amorphous InGaZnO4 of low density (4.75 g/cm³), Ga atom (bonded to 4 O; 3.00 Å from the defect) at an O vacancy holding one H (charge -1; as H on metal; the missing O was bonded to 1 In, 1 Ga and 1 Zn; nearest metals In at 2.0 Å, Zn at 2.0 Å, Ga at 2.0 Å, Ga at 3.0 Å and Zn at 3.7 Å) by DFT (r2SCAN) (remark: not checked against measurements; a learned potential made the glass; it may ionize in a larger cell; metals trap two of the electrons, and in HSE06 such forms are almost never as stable as charge +1; without the cell's charged background, about 0.2 eV higher per unit of positive charge; with the core hole its sign may differ) => initial-state Ga 1s binding-energy shift (relative to its element's mean in the defect-free film) 0.16 eV, initial-state Ga 1s binding-energy shift (relative to the same atom without the defect) 0.00 eV